Within PET-OMat-S+D3(BJ) (machine-learned potential), 3R-WS2 (+0.5% uniaxial strain parallel to [11-20]) is found to have an E_strain of 0.272 meV/atom and an axial stress under uniaxial loading (tensile positive) of 1.029 GPa.

ordered In0.5Al0.5P0.5As0.5 (Pmm2, #25) (+1.5% [001] uniaxial strain, lateral dimensions fixed) was studied in r²SCAN, where its E_strain equals 1.769 meV/atom and its axial stress under uniaxial loading (tensile positive) equals 1.554 GPa.

Within rVV10, In3AlS6 (Cm) (+1.2% shear strain between [100] and [010]) (remark: doubtful: the cells may differ in a second way, such as a distortion that only some of them made, so their differences needn't come from the stated change) is found to have an E_strain of -0.877 meV/atom and a shearing stress (τ) of 0.038 GPa.

Li2AgAsS4 (I-42m) (+3% biaxial strain in the (100) plane) was studied in GGA-PBEsol, where its E_strain equals 4.167 meV/atom and its average in-plane stress (σxx + σyy)/2 (tensile > 0) equals 1.103 GPa.

Within r²SCAN+D3(BJ), γ-InSe (R3m, #160) (+4.5% shear deformation between [1-100] and [0001]) is found to have an E_strain of 1.992 meV/atom and a shearing stress (τ) of 0.506 GPa.

Within PET-MAD-S 1.6 (machine-learned potential), ZrAuZn4 (P6/mmm, #191) ((11-20) plane strained biaxially by -0.8%) is found to have an E_strain of 1.323 meV/atom and an average in-plane stress (σxx + σyy)/2 (tensile > 0) of -1.664 GPa.

In4Sb3Bi (P-43m, #215) ((001) plane strained biaxially by +1.5%) was studied in MACE-MPA-0 (machine-learned potential), where its E_strain equals 2.039 meV/atom and its average in-plane stress (σxx + σyy)/2 (tensile > 0) equals 0.589 GPa.

Within optB86b-vdW, ordered ZnGe0.5Si0.5N2 (I-42m, #121) (-2% uniaxial strain parallel to [001]) is found to have an E_strain of 2.677 meV/atom and an axial stress under uniaxial loading (tensile positive) of -3.792 GPa.

La4Se3SCl4 (Pm, #6) ((001) plane strained biaxially by -1.2%) was studied in r²SCAN, where its E_strain equals 2.678 meV/atom and its average in-plane stress (σxx + σyy)/2 (tensile > 0) equals -1.447 GPa.

Within GGA-PBEsol, AlSb (P4_2/mnm, #136) (-1.5% uniaxial strain parallel to [110]) is found to have an E_strain of 1.006 meV/atom and an axial stress under uniaxial loading (tensile positive) of -0.666 GPa.

CsVS2 (C2/c, #15) (-3% uniaxial strain parallel to [010]) was studied in r²SCAN (remark: doubtful), where its E_strain equals 1.751 meV/atom and its axial stress under uniaxial loading (tensile positive) equals -0.622 GPa.

NbCoSi (F-43m) (+1.5% uniaxial strain along [111]) was studied in PET-OMat-S (machine-learned potential), where its E_strain equals 2.507 meV/atom and its axial stress under uniaxial loading (tensile positive) equals 3.542 GPa.